## bcc Mo bicrystal containing interstitial O at an asymmetric Σ75 boundary, (3 -4 0)∥(2 -11 10), misoriented by 52.2°, site ranked 135 of 142 from the most stable by a learned potential, 0.67 solute atoms per nm²
DFT-r2SCAN results
remark: not checked against measurements
segregation energy E_seg, referenced to the lowest-energy site in bulk Mo (negative means segregation is favorable): -0.05 eV

## clean TiN(100), reaction aniline → C6H6N* + H* (by C-H scission, on the surface's metal atoms), 1.16 nm² cell
r2SCAN+rVV10 results
remark: this method missed its lab check on barriers
activation barrier from the adsorbed state: 1.49 eV
ΔETS (vs. separated reactants): 0.15 eV

## zinc blende GaN co-doped with 8.33% Mg and 4.17% Nb on the cation sites, stress-free, one quasi-random Ga42Mg4Nb2N48 cell
r2SCAN+rVV10 results
mean Bader net atomic charge on gallium: 1.64 e
mean Bader net atomic charge on niobium: 2.36 e
mean Bader net atomic charge on magnesium: 1.69 e
mean Bader net atomic charge on nitrogen: -1.68 e

## bare W(110), reaction Mo(NtBu)2(NMe2)2 → Mo(NtBu)(NMe2)2* + NtBu* (Mo(NtBu)2(NMe2)2 = bis(tert-butylimido)bis(dimethylamido)molybdenum) at a full inhibitor layer of trimethoxy(propyl)silane (bound by Si(nPr)(OMe)3 → SiC5H13O2* + CH2O* + ½ H2; 2.0 per nm²), less one molecule per cell,, 1.48 nm² cell, gas at 10 Pa
transition-state theory on rev-vdW-DF2//r2SCAN+rVV10 results
remark: not checked against measurements; a higher saddle may lie on the way; the product can fall back, so it assumes a further step that takes 1 s; the reference layer relaxed to a lower form; with estimated vibrations
common logarithm of the net per-site reaction rate in s⁻¹ at 150 °C, competition from other reactions ignored: -10.3
common logarithm of the net per-site reaction rate in s⁻¹ at 250 °C, competition from other reactions ignored: -10.5
common logarithm of the net per-site reaction rate in s⁻¹ at 350 °C, competition from other reactions ignored: -11.9